{"compound": "CaGdIr2H4", "space_group": "Amm2", "method": "r2SCAN", "remark": "the magnetic order is undecided", "net magnetic moment [μB per atom]": 0.00}
{"compound": "La3TlN", "space_group": "No. 221", "method": "r2SCAN+rVV10", "net magnetic moment [μB per atom]": 0.00}
{"compound": "NbTeI", "space_group": "C2/m", "method": "r2SCAN+rVV10", "net magnetic moment [μB per atom]": 0.00}
{"compound": "Sn5Sb4Te3", "space_group": "No. 164", "method": "r2SCAN+rVV10", "net magnetic moment [μB per atom]": 0.00}
{"compound": "Li2Ge3ON4", "space_group": "No. 4", "method": "r2SCAN+rVV10", "net magnetic moment [μB per atom]": 0.00}
{"compound": "Li2TeI6", "space_group": "No. 148", "method": "r2SCAN+rVV10", "net magnetic moment [μB per atom]": 0.00}
{"compound": "delafossite YCuO2", "space_group": "R-3m", "method": "r2SCAN", "net magnetic moment [μB per atom]": 0.00}
{"compound": "TaSbO4", "space_group": "No. 9", "method": "r2SCAN", "net magnetic moment [μB per atom]": 0.00}